DFT results

- In4As3N [Pm-3m, #221]: LDA (remark: doubtful: it includes the strain energy of another functional's geometry) excess enthalpy over a mechanical mixture of Fm-3m InN and Fm-3m InAs 284.3 meV per atom
- In4AsN3 [Pm-3m, #221]: SevenNet-0 (machine-learned potential) (remark: doubtful: the cell and its end members may not have kept one structure) excess enthalpy over a mechanical mixture of Fm-3m InN and Fm-3m InAs 476.0 meV per atom